Computed values

We ran r2SCAN on tetragonal nickel zirconium phosphide (NiZrP$_2$) (No. 129) and found that its electronic DOS in a window of about ±0.4 eV centered on the Fermi energy is 0.484 states/eV per atom.

When the (010) surface of MgNi5P2 (Immm) (12.7 Å film) is calculated with PBEsol, the electronic DOS in a window of about ±0.2 eV centered on the Fermi energy is 0.625 states/eV per atom.

When orthorhombic sodium aluminum fluoride (NaAlF$_4$) (No. 63) is calculated with vdW-DF2, the calculated min. direct gap is 6.681 eV.

When rhombohedral InAl$_3$BAs$_5$ (No. 160) is calculated with PBEsol, the formation energy from the elements is -0.14 eV atom⁻¹.